{"compound": "AlVSe2S2", "space_group": "Pm", "system": "1 + 1 superlattice", "method": "PBE+D3(BJ)", "formation energy [eV per atom]": -0.75}
{"compound": "Li2SrTaNbO7", "space_group": "P4/mmm", "system": "2 + 2 superlattice", "method": "LDA", "remark": "doubtful: it includes the strain energy of another functional's geometry", "formation energy [eV per atom]": -3.08}
{"compound": "AlInScN3", "space_group": "Cm, No. 8", "method": "PBEsol", "remark": "doubtful: it includes the strain energy of another functional's geometry", "formation energy [eV per atom]": -1.08}
{"compound": "ZrHf3Si2N2", "space_group": "Pm, No. 6", "method": "PBE", "formation energy [eV per atom]": -1.15}